| Compound | Symmetry | Functional | Specific surface energy [J m-2] |
|---|---|---|---|
| (211) tetragonal Zr2TiGeO8 surface | I-42m, no. 121 | DFT (r2SCAN) | 1.19 |
| (20-1) monoclinic niobium diphosphide surface | C2/m, no. 12 | DFT-PBEsol | 1.57 |
| (20-23) hexagonal Hf2B2C surface | P63/mmc, no. 194 | DFT (r2SCAN) | 3.04 |
| (112) tetragonal Sc2Al5Si surface | P4/mmm, no. 123 | DFT-PBEsol | 1.15 |